First-principles data

Task: estimate the revPBE result for VMo<sub>2</sub>B<sub>6</sub> [No. 166] (remark: doubtful: it includes the strain energy of another functional's geometry).
Answer: enthalpy of mixing ΔH<sub>mix</sub> from the P6/mmm end members VB<sub>2</sub> and MoB<sub>2</sub> 0.710 meV per atom